DFT results

compound  case  theory  remark  principal ⁹¹Zr hyperfine value (smallest in size) [MHz]  principal ⁹¹Zr hyperfine value (middle in size) [MHz]  principal ⁹¹Zr hyperfine value (largest in size) [MHz]
monoclinic zirconia  (V_{O} + La_{Zr}) complex, charge -2, spin 1/2, on the O site with 3 Zr at a mean 2.09 Å, about C1 symmetry, nucleus: Zr with 7 O at 2.06 to 2.26 Å, 3.55 Å from the atom with the most spin  HSE06  hardly checked against measurements for such a metal; much of the isotropic part may be the PAW potential's error; the isotropic part is numerically unsure by about 3 MHz; the orbital term is left out, and may be large; the isotropic part lacks core polarization  -5.98  -6.96  -8.62